## lithium lanthanum vanadium oxide (LiLaV2O7) (I-4m2), [110] axis strained uniaxially by +1%
DFT-PBEsol results
strain energy: 0.796 meV/atom
applied uniaxial stress (σ > 0 for tension): 1.984 GPa

## Na2SO4-V, biaxially strained by +4.5% in the (001) plane
DFT-PBEsol results
strain energy: 10.70 meV/atom
average in-plane normal stress (+ tensile, − compressive): 2.734 GPa

## protactinium nitride (PaN) (P63/mmc)
DFT-PBEsol results
V/N: 14.9 Å^3/atom

## cadmium manganese chloride (CdMnCl4), two-dimensional structure
DFT-PBE results
remark: doubtful
m_h* (harmonic average over directions): 1.429 m0

## 3R-MoSe2 (R3m), biaxially strained by +0.5% in the (0001) plane
rev-vdW-DF2 results
strain perpendicular to the (0001) plane: -0.341 %

## zinc cadmium sulfide (ZnCdS2) (P4/mmm)
DFT-PBEsol results
remark: without LO-TO splitting
top zone-centre optical mode: 288 1/cm

## GeSi11 (C2), +0.75% shear deformation between [100] and [010]
DFT (LDA) results
theoretical band-gap energy: 0.41 eV

## TaSi2CGe2 (P3m1), at 6 GPa
DFT-PBEsol results
remark: doubtful: the cells may differ in a second way, such as a distortion that only some of them made, so their differences needn't come from the stated change
volume change: -4.692 %